Computed values

At the DFT (PBEsol) level, a PtNiGe₂(100) slab [Pmn2₁] (slab thickness = 3.6 Å) shows a mean density of states in a window of roughly ±0.4 eV centred on E_F of 0.515 states/eV per atom.